Simulation summary

compound	system	theory	remark	shortest Ti-O bond distance [Å]	largest bonded Ti–O distance [Å]	length of the Ti-Br bond to the adsorbed species [Å]
hydroxylated anatase TiO2 (001) facet with 4.7 singly coordinated OH groups per nm²	surface Ti atom (bonded to 5 O, and to Br of the adsorbate; 1.6 Å below the adsorbate-free surface's top heavy atom; one of 4 alike) beside intact adsorbed HfBr4, θ = 0.78 nm⁻²	r²SCAN+rVV10	the real surface's full reconstruction is left out	1.76	2.03	2.58